r²SCAN+rVV10 predicts that EtNH2 adsorbed on Si(100)-(2×1), with one OH and one H on each dimer, and every OH on the same side of the row (associative (non-dissociative) adsorption at 0.85 nm⁻²) has a slab deformation energy of 0.21 eV, an adsorbate distortion energy of 0.00 eV, an interaction energy of the strained adsorbate and surface in the distortion/interaction analysis of -1.06 eV and an adsorption energy contribution from nonlocal vdW correlation of -0.19 eV.
r²SCAN+rVV10 gives HfCl4-adsorbed hydroxylated α-Al2O3 (0001) surface, 15.3 bridging OH groups/nm² (associative (non-dissociative) adsorption at 0.73 nm⁻²) a slab deformation energy of 1.79 eV, an adsorbate distortion energy of 3.52 eV, an interaction energy of the strained adsorbate and surface in the distortion/interaction analysis of -7.97 eV, an adsorption energy contribution from nonlocal vdW correlation of -0.61 eV, a ΔE_ZPE on adsorption of 0.02 eV and a highest normal-mode wavenumber of the adsorbate in the harmonic approximation of 308 cm⁻¹.
r²SCAN+rVV10 predicts that hexafluoroacetylacetone (enol) adsorbed on amorphous HfO2 with 6.7 OH per nm² (associative (non-dissociative) adsorption at 0.84 nm⁻²) (remark: one small patch, and a learned potential made the glass; at best metastable, as a reacted form is lower in r2SCAN+rVV10; a bond of the surface opens) has a slab deformation energy of 3.16 eV, an adsorbate distortion energy of 2.33 eV, an interaction energy of the strained adsorbate and surface in the distortion/interaction analysis of -6.92 eV and an adsorption energy contribution from nonlocal vdW correlation of -0.78 eV.
r²SCAN+rVV10 gives AlEt3 adsorbed on α-cristobalite SiO2(101) with 4.9 Si-CH3 per nm² (coverage 0.61 per nm², intact) a slab deformation energy of 0.03 eV, an adsorbate distortion energy of 0.03 eV, an interaction energy of the strained adsorbate and surface in the distortion/interaction analysis of -0.65 eV and an adsorption energy contribution from nonlocal vdW correlation of -0.38 eV.